- gallium mononitride, point defect P_N, charge 0, atom: N with 4 Ga at 1.93 to 1.95 Å, 3.3 Å from the defect: PBEsol ΔSCF on r2SCAN geometries (remark: such values missed their lab check) core-level N 1s binding-energy shift (relative to the perfect crystal) -0.06 eV
- non-crystalline SiO2 carrying 4.1 OH per nm² of surface, N atom (in C5H15N2Si; bonded to 2 C and Si) of the adsorbed product of the step O-H* + SiMe2(NMe2)2 → O-SiMe(NMe2)2* + CH4, coverage 0.69 per nm²: r2SCAN ΔSCF on r2SCAN+rVV10 geometries (remark: not checked against measurements; one small patch, and a learned potential made the glass; the surface is metastable, as it has a lower form; the product may have lower forms) core-level N 1s binding-energy shift (relative to N bonded to 2 C and Si in gaseous SiMe2(NMe2)2) 0.27 eV, initial-state part of the N 1s shift (relative to N bonded to 2 C and Si in gaseous SiMe2(NMe2)2) 0.90 eV, final-state (screening) part of the N 1s shift (relative to N bonded to 2 C and Si in gaseous SiMe2(NMe2)2) -0.63 eV
- Si(100)-(2×1), with one H on each dimer atom, N atom (in C6H18N3Zr; bonded to 2 C and Zr; one of 3 alike) of the adsorbed product of the step Si-H* + Zr(NMe2)4 → Si-Zr(NMe2)3* + HNMe2, coverage 0.85 per nm²: PBEsol ΔSCF on r2SCAN+rVV10 geometries (remark: not checked against measurements; the product may have lower forms) core-level N 1s binding-energy shift (relative to N bonded to 2 C and Zr in gaseous Zr(NMe2)4) 0.10 eV
- β-Si3N4(0001) (6.0 NH2/nm², 6.0 NH/nm²), N atom (in BClH2N; bonded to 2 H and B; donating an H bond to N) of the adsorbed product of the step N-BCl2* + NH3 → N-BCl(NH2)* + HCl (earlier: BCl3 binds at N-H and loses Cl as HCl), coverage 0.67 per nm²: r2SCAN ΔSCF on r2SCAN+rVV10 geometries (remark: not checked against measurements; the product may have lower forms) core-level N 1s binding-energy shift (relative to N bonded to 3 H in gaseous NH3) -2.98 eV, initial-state part of the N 1s shift (relative to N bonded to 3 H in gaseous NH3) -0.77 eV, final-state (screening) part of the N 1s shift (relative to N bonded to 3 H in gaseous NH3) -2.21 eV
- amorphous HfO2 with 6.7 OH per nm², N atom (bonded to 2 C, and to Hf of the surface) of intact adsorbed imidazole, coverage 0.84 per nm²: r2SCAN ΔSCF on r2SCAN+rVV10 geometries (remark: not checked against measurements; one small patch, and a learned potential made the glass) core-level N 1s binding-energy shift (relative to N bonded to 2 C in gaseous imidazole) -0.31 eV, initial-state part of the N 1s shift (relative to N bonded to 2 C in gaseous imidazole) 1.21 eV, final-state (screening) part of the N 1s shift (relative to N bonded to 2 C in gaseous imidazole) -1.52 eV
- clean amorphous InGaZnO4, N atom (bonded to 2 C and Si, and to In of the surface) of intact adsorbed SiH3(NiPr2), coverage 0.86 per nm²: PBEsol ΔSCF on r2SCAN+rVV10 geometries (remark: not checked against measurements; one small patch, and a learned potential made the glass; partly dissociated, with a bond stretched by over 18%; at best metastable, as a reacted form is lower; a bond of the surface opens) core-level N 1s binding-energy shift (relative to N bonded to 2 C and Si in gaseous SiH3(NiPr2)) 0.94 eV
- Si3N4 on polar-face Al0.25Ga0.75N, N atom (bonded to 3 Si at 1.61 to 1.73 Å; 3.4 Å from the defect's centre; 5.6 Å into the amorphous Si3N4 from the interface at the N face (000-1) of Al0.25Ga0.75N) at an N vacancy (charge 0; spin moment 1 μB; 3.4 Å into the amorphous Si3N4 from the interface at the metal face (0001) of Al0.25Ga0.75N) in a stack: HSE06 ΔSCF (remark: atoms' shifts narrowly missed their lab check; one small model of the interface; the mean of any spin-split line; includes this model's interface dipole) core-level N 1s binding-energy shift (relative to the mean line inside the Al0.25Ga0.75N without the defect) -0.17 eV
- bare Ru(0001), N atom (in C8H20N2Si; bonded to H, C and Si) of reacted SiH2(NHtBu)2 (split into C8H21N2Si (on Ru) and H (on Ru)), coverage 0.63 per nm²: r2SCAN ΔSCF on r2SCAN+rVV10 geometries (remark: not checked against measurements; other products may be lower) core-level N 1s binding-energy shift (relative to N bonded to H, C and Si in gaseous SiH2(NHtBu)2, after adding the adsorbate-free surface's work function) -0.64 eV, initial-state part of the N 1s shift (relative to N bonded to H, C and Si in gaseous SiH2(NHtBu)2, after adding the adsorbate-free surface's work function) 1.48 eV, final-state (screening) part of the N 1s shift (relative to N bonded to H, C and Si in gaseous SiH2(NHtBu)2, after adding the adsorbate-free surface's work function) -2.12 eV
- adsorbate-free Ir (111) facet, N atom (bonded to N) of intact adsorbed N2, coverage 0.98 per nm²: r2SCAN ΔSCF on r2SCAN+rVV10 geometries (remark: not checked against measurements) core-level N 1s binding-energy shift (relative to N bonded to N in gaseous N2, after adding the adsorbate-free surface's work function) -5.38 eV, initial-state part of the N 1s shift (relative to N bonded to N in gaseous N2, after adding the adsorbate-free surface's work function) 0.46 eV, final-state (screening) part of the N 1s shift (relative to N bonded to N in gaseous N2, after adding the adsorbate-free surface's work function) -5.84 eV
- bare Mo(110), N atom (bonded to 2 H and N, and to Mo of the surface; one of 2 alike) of intact adsorbed N2H4, coverage 0.89 per nm²: RPBE ΔSCF on r2SCAN+rVV10 geometries (remark: not checked against measurements) core-level N 1s binding-energy shift (relative to N bonded to 2 H and N in gaseous N2H4, after adding the adsorbate-free surface's work function) -0.40 eV
- aluminium nitride, point defect As_Al, charge 0, atom: N with 3 Al at 1.90 to 1.93 Å and 1 As at 1.94 Å, 1.9 Å from the defect: PBEsol ΔSCF on r2SCAN geometries (remark: such values missed their lab check) core-level N 1s binding-energy shift (relative to the perfect crystal) 0.47 eV
- Si3N4 on polar-face GaN, N atom (bonded to 3 Si at 1.72 to 1.75 Å; 3.2 Å from the defect's centre; 3.3 Å into the amorphous Si3N4 from the interface at the Ga face (0001) of GaN) at an N vacancy (charge +1; 3.7 Å into the amorphous Si3N4 from the interface at the Ga face (0001) of GaN) in a stack: HSE06 ΔSCF (remark: atoms' shifts narrowly missed their lab check; one small model of the interface; includes a wider rearrangement of the stack; includes this model's interface dipole) core-level N 1s binding-energy shift (relative to the mean line inside the GaN without the defect) 0.14 eV
- SiO2 on polar-face Al0.25Ga0.75N, N atom (bonded to 4 Ga at 1.94 to 2.06 Å; 0.6 Å into the Al0.25Ga0.75N from the interface at the N face (000-1) of Al0.25Ga0.75N) in a stack: PBEsol ΔSCF on HSE06 geometries (remark: atoms' shifts narrowly missed their lab check; one small model of the interface) core-level N 1s binding-energy shift (relative to the mean line inside the Al0.25Ga0.75N) 0.34 eV, initial-state part of the N 1s shift (relative to the mean line inside the Al0.25Ga0.75N) 0.37 eV, final-state (screening) part of the N 1s shift (relative to the mean line inside the Al0.25Ga0.75N) -0.03 eV
- SiO2 on the Si3N4 substrate, N atom (bonded to 4 Si at 1.82 to 1.89 Å; 4.4 Å from the defect's centre; 1.7 Å into the amorphous Si3N4 from the interface) at an O vacancy (charge +2; 1.4 Å into the amorphous SiO2 from the interface) in a stack: HSE06 ΔSCF (remark: atoms' shifts narrowly missed their lab check; one small model of the interface) core-level N 1s binding-energy shift (relative to the same atom without the defect) 2.44 eV
- SiO2 on polar-face GaN, N atom (bonded to 4 Ga at 1.90 to 2.01 Å; 5.2 Å from the defect's centre; 0.7 Å into the GaN from the interface at the N face (000-1) of GaN) at an N vacancy (charge -1; 5.9 Å into the GaN from the interface at the N face (000-1) of GaN) in a stack: PBEsol ΔSCF on HSE06 geometries (remark: atoms' shifts narrowly missed their lab check; one small model of the interface) core-level N 1s binding-energy shift (relative to the same atom without the defect) -0.32 eV, initial-state part of the N 1s shift (relative to the same atom without the defect) -0.31 eV, final-state (screening) part of the N 1s shift (relative to the same atom without the defect) -0.01 eV
- adsorbate-free W (110) facet, N atom (in H7NSi3; bonded to 3 Si, and to W of the surface) of reacted trisilylamine (split into H8NSi3 (on W) and H (on W)), coverage 0.88 per nm²: r2SCAN ΔSCF on r2SCAN+rVV10 geometries (remark: not checked against measurements; other products may be lower) core-level N 1s binding-energy shift (relative to N bonded to 3 Si in gaseous SiH3(NSi2H6), after adding the adsorbate-free surface's work function) -1.58 eV, initial-state part of the N 1s shift (relative to N bonded to 3 Si in gaseous SiH3(NSi2H6), after adding the adsorbate-free surface's work function) 1.37 eV, final-state (screening) part of the N 1s shift (relative to N bonded to 3 Si in gaseous SiH3(NSi2H6), after adding the adsorbate-free surface's work function) -2.95 eV
- monoclinic HfO2(010) between TiN(001) electrodes with 3.7 more O per nm², N atom (bonded to 1 H at 1.04 Å and 3 Ti at 2.15 to 2.29 Å; bonded to the added H; 2.1 Å into the electrode from the electrode's outer plane) at interstitial H (2.7 Å into the electrode from the electrode's outer plane) in a stack: LAK ΔSCF on r2SCAN geometries (remark: atoms' shifts narrowly missed their lab check; one small model of the interface) core-level N 1s binding-energy shift (relative to the same atom without the defect) 0.79 eV
- clean NiAl(110), N atom (bonded to 2 C and Si) of intact adsorbed SiH2(NMe2)2, coverage 1.08 per nm²: PBEsol ΔSCF on r2SCAN+rVV10 geometries (remark: not checked against measurements; the hole is probably overscreened in this small cell) core-level N 1s binding-energy shift (relative to N bonded to 2 C and Si in gaseous SiH2(NMe2)2, after adding the adsorbate-free surface's work function) -0.34 eV
- cubic boron nitride, point defect Si_B, charge -1, atom: N with 3 B at 1.51 to 1.57 Å and 1 Si at 1.69 Å, 1.7 Å from the defect: PBEsol ΔSCF on r2SCAN geometries (remark: such values missed their lab check) core-level N 1s binding-energy shift (relative to the perfect crystal) -0.75 eV
- HfZrO4 [Pc], C on O's site next to N on O's site, polar orthorhombic phase, Hf and Zr in alternate (001) planes, charge +3, on the O site with 2 Hf at 2.04 to 2.13 Å and 1 Zr at 2.17 Å and the O site with 2 Hf at 2.13 to 2.25 Å and 2 Zr at 2.13 to 2.26 Å, atom: N with 1 C at 1.31 Å, 2 Hf at 2.22 to 2.45 Å and 2 Zr at 2.27 to 2.64 Å, part of the defect: HSE06 ΔSCF on r2SCAN geometries (remark: such values missed their lab check) core-level N 1s binding-energy shift (relative to N on O's site at charge -1) 3.36 eV
- clean TiN(100), N atom (in C2H6N; bonded to 2 C, and to Ti of the surface) of the adsorbed product of the step Hf(NMe2)4 → Hf(NMe2)3* + NMe2*, coverage 0.86 per nm²: PBEsol ΔSCF on r2SCAN+rVV10 geometries (remark: not checked against measurements; the program warned about the relaxation's electronic state; the product may have lower forms; the hole is probably overscreened in this small cell) core-level N 1s binding-energy shift (relative to N bonded to 2 C and Hf in gaseous Hf(NMe2)4, after adding the adsorbate-free surface's work function) -2.16 eV
- pseudomorphic Al0.25Ga0.75N on GaN(0001), N atom (bonded to 1 Al at 1.91 Å and 3 Ga at 1.95 to 1.96 Å; 3.9 Å from the defect's centre; 3.5 Å into the Al0.25Ga0.75N from the interface at the Ga face (0001) of GaN) at interstitial H (charge -1; 2.3 Å into the Al0.25Ga0.75N from the interface at the Ga face (0001) of GaN) in a stack: HSE06 ΔSCF (remark: atoms' shifts narrowly missed their lab check; one small model of the interface; the alloy is an ordered stand-in) core-level N 1s binding-energy shift (relative to the same atom without the defect) -0.30 eV
- non-crystalline Al2O3 carrying 7.2 OH per nm² of surface, N atom (in C12H31N4W; bonded to H, 2 C and W; donating an H bond to O) of reacted W(NtBu)2(NMe2)2 (turned into C12H31N4W (with H from the slab, on O)), coverage 0.45 per nm²: r2SCAN ΔSCF on r2SCAN+rVV10 geometries (remark: not checked against measurements; one small patch, and a learned potential made the glass; the surface is metastable, as it has a lower form; other products may be lower) core-level N 1s binding-energy shift (relative to N bonded to 2 C and W in gaseous W(NtBu)2(NMe2)2) 1.84 eV, initial-state part of the N 1s shift (relative to N bonded to 2 C and W in gaseous W(NtBu)2(NMe2)2) 2.07 eV, final-state (screening) part of the N 1s shift (relative to N bonded to 2 C and W in gaseous W(NtBu)2(NMe2)2) -0.23 eV